| Crystal | Case | Functional | Remark | Smallest bonded Ir–Ir distance [Å] | Length of the longest iridium–iridium bond [Å] | Distance from surface Ir to the bonded O atom of the adsorbate [Å] |
|---|---|---|---|---|---|---|
| clean Ir(111) surface | surface Ir atom (bonded to 9 Ir, and to O of the adsorbate; 0.1 Å above the adsorbate-free surface's top heavy atom; one of 4 alike) beside reacted H2O2 (split into H2O (on Ir) and O (on Ir)), coverage 0.98 per nm² | r2SCAN+rVV10 | other products may be lower | 2.69 | 2.78 | 2.08 |